Calculated properties

r2SCAN+rVV10 run on Mo_5 cluster on the clean m-ZrO₂(1̄11) surface, lowest in energy among the heaped or upright isomers finished: shortest Mo-Mo bond length in the cluster = 2.25 angstrom, shortest adsorbate–O(surface) distance = 2.09 angstrom, net atomic charge summed over the cluster, Bader method = 0.98 e, net Hirshfeld spin moment of the cluster = 0.1 μ_B, E_adh, frozen free-cluster reference (positive = bound) = 7.95 eV